First-principles data

Calculations on LaPt$_3$Sn (P4mm, tetragonal) with r2SCAN meta-GGA (remark: metallic, and in good metals electrons carry most of the heat) yield a bulk over shear modulus of 2.52, a longitudinal sound speed of 3.71 km/s, a transverse sound speed of 1.89 km/s, a mean sound speed of 2.12 km/s, a Debye temperature of 227 K and a minimum lattice thermal conductivity of 0.54 W/(m K). Calculations on SrCo$_2$AsN (Cmcm, orthorhombic) with r2SCAN meta-GGA yield a quadrupole coupling size (Co) of 41.7 MHz, a highest NQR line (Co) of 8.93 MHz, a field gradient Vzz (As) of -1.70 ×10²¹ V/m², a field gradient's asymmetry (As) of 0.37, a quadrupole coupling size (As) of 12.8 MHz and a highest NQR line (As) of 6.53 MHz. Calculations on NaCm(SO$_4$)$_2$ (P$\bar{1}$, triclinic) with r2SCAN meta-GGA yield a mean Bader charge (Na) of 0.92 e, a mean Bader charge (Cm) of 2.31 e, a mean Bader charge (S) of 4.09 e and a mean Bader charge (O) of -1.43 e. With r2SCAN+U+rVV10, we obtain for Rb$_3$CdMn$_2$Cl$_9$ (P$\bar{3}$m1, trigonal) a volume of 26.2 Å³ per atom. Calculations on CsKCd$_2$As$_2$ (P4mm, tetragonal) with r2SCAN+rVV10 shifted to the HSE06 gap yield a refractive index at 589 nm (across c) of 3.48 and a refractive index at 589 nm (along c) of 3.38. With r2SCAN+U, we obtain for PuAmO$_3$ (Pnma, orthorhombic) a nearest neighbours (Pu–O) of 2.26 Å and a nearest neighbours (Am–O) of 2.38 Å. With r2SCAN+rVV10, we obtain for Li$_3$BaSb$_2$ (C2/m, monoclinic) an electron density of states mass of 1.4 m_e, an effective density of conduction states at 300 K of 4e+19 per cm³, a distance to the next conduction band of 1.37 eV, a hole mass of 0.50 m_e, a hole density of states mass of 1.0 m_e and an effective density of valence states at 300 K of 2.6e+19 per cm³. Calculations on AgMgCl$_4$ (P2$_1$/c, monoclinic) with r2SCAN+rVV10 shifted to the HSE06 gap yield a calculated onset above band gap of 0.07 eV, an onset of direct absorption at 10 per μm of 1.56 eV, a direct absorption at 589 nm of 19 per μm and an efficiency of an ideal solar cell 0.5 μm thick by direct absorption of 29.2 %. With r2SCAN+rVV10, we obtain for KBiCuCl$_5$ (C2/c, monoclinic) a field gradient Vzz (K) of 2.11 ×10²¹ V/m², a field gradient's asymmetry (K) of 0.29, a quadrupole coupling size (K) of 3.07 MHz, a highest NQR line (K) of 1.56 MHz, a field gradient Vzz (Bi) of 18.2 ×10²¹ V/m² and a field gradient's asymmetry (Bi) of 0.22. Calculations on Tl2Cu2MnTe4 (C2/m) with r2SCAN+rVV10 yield a mean Bader charge (Tl) of 0.46 e, a mean Bader charge (Cu) of 0.19 e, a mean Bader charge (Mn) of 0.95 e and a mean Bader charge (Te) of -0.57 e. With r2SCAN meta-GGA, we obtain for Y$_5$Pa$_2$O$_{12}$ (C2/m, monoclinic) an electron density of states mass of 13 m_e, an effective density of conduction states at 300 K of 1.1e+21 per cm³, a distance to the next conduction band of its spin of 0.00 eV, a distance to the conduction bottom of the other spin of 0.05 eV, a hole mass of 11 m_e and a hole density of states mass of 8.8 m_e. Calculations on K$_2$PuBr$_2$Cl$_4$ (C2/m, monoclinic) with r2SCAN+U yield a magnetisation of 0.16 T. With r2SCAN+rVV10, we obtain for Sr4Sb2N (I4/mmm) an electrons per atom (filled shells, Sb 5s) of 1.8, a band centre from the Fermi level (filled shells, Sb 5s) of -7.76 eV, an electrons per atom (filled shells, Sb 5p) of 4.8, a band centre from the Fermi level (filled shells, Sb 5p) of -0.82 eV, an electrons per atom (filled shells, N 2p) of 4.7 and a band centre from the Fermi level (filled shells, N 2p) of -1.10 eV. With r2SCAN meta-GGA, we obtain for BiScNpO6 (P-31c) an energy above hull of 51 meV/atom, a cohesive energy of 5.84 eV/atom, a density of 7.55 g/cm³ and a formation energy with spin-orbit coupling of -2.733 eV/atom. With r2SCAN meta-GGA, we obtain for Sc$_4$Co$_3$In (P4/mmm, tetragonal) an electrons per atom (filled shells, Sc 3d) of 2.0, a band centre from the Fermi level (filled shells, Sc 3d) of -1.73 eV, an electrons per atom (filled shells, Co 3d) of 7.9, a band centre from the Fermi level (filled shells, Co 3d) of -1.85 eV, an electrons per atom (filled shells, In 5s) of 1.2 and a band centre from the Fermi level (filled shells, In 5s) of -5.90 eV. With r2SCAN meta-GGA, we obtain for SrCaCu2O4 (Amm2) a shear modulus of 41.5 GPa, a Young's modulus of 110 GPa, a Poisson ratio of 0.33, a density of 4.94 g/cm³, a hydrostatic bulk modulus of 95.5 GPa and a universal anisotropy index of 6.0. Calculations on CaCrCuAs$_2$ (I$\bar{4}$m2, tetragonal) with r2SCAN meta-GGA yield a magnetisation of 0.37 T and a spin polarisation at Fermi level of 97 %. With r2SCAN meta-GGA, we obtain for Li$_3$CaZn$_8$ (P3m1, trigonal) a permittivity at 633 nm (ε1) of -16 and a permittivity at 633 nm (ε2) of 21. With r2SCAN meta-GGA, we obtain for Ti$_2$V$_5$Mo$_4$ (C2/m, monoclinic) an elastic constant (C11) of 303 GPa, an elastic constant (C12) of 139 GPa, an elastic constant (C13) of 145 GPa, an elastic constant (C22) of 316 GPa, an elastic constant (C23) of 130 GPa and an elastic constant (C33) of 290 GPa. With HSE06 hybrid DFT, we obtain for KNaPuF$_6$ (P$\bar{3}$1c, trigonal) a calculated band gap of 3.97 eV. Calculations on MAB phase manganese aluminium boride (Cmmm, orthorhombic) with r2SCAN meta-GGA yield a mean Bader basin volume (Mn) of 11.1 Å³, a mean Bader basin volume (Al) of 7.6 Å³ and a mean Bader basin volume (B) of 9.1 Å³. Calculations on Cs$_3$Y$_3$HfS$_8$ (R$\bar{3}$m, rhombohedral) with HSE06 hybrid DFT yield a calculated band gap of 2.80 eV. Calculations on VMnRhIr (Pmmm, orthorhombic) with r2SCAN meta-GGA yield a calculated band gap of 0.00 eV. With r2SCAN meta-GGA, we obtain for MnRhTiS$_4$ (Cm, monoclinic) a formation energy of -1.08 eV per atom.